Computed values

When adsorbed NH3 on Si-terminated TaSi2(10-12) is calculated with detailed balance with unit sticking on rev-vdW-DF2 (remark: this method missed its lab check on binding energies), the base-10 logarithm of the desorption rate constant in s⁻¹ at 200 °C is 7.6, the base-10 logarithm of the desorption rate constant in s⁻¹ at 300 °C is 9.0 and the base-10 logarithm of the desorption rate constant in s⁻¹ at 400 °C is 10.0. When cyclo[CH(SiH3)CHCHCHCH] on the Ni termination of δ-Ni2Si(100) (cell axes b < a < c) is calculated with detailed balance with unit sticking on RPBE//rev-vdW-DF2 (remark: the same calculation in rev-vdW-DF2 missed its lab check on binding energies), the base-10 logarithm of the desorption rate constant in s⁻¹ at 200 °C is 2.8, the base-10 logarithm of the desorption rate constant in s⁻¹ at 300 °C is 5.7 and the base-10 logarithm of the desorption rate constant in s⁻¹ at 400 °C is 7.7.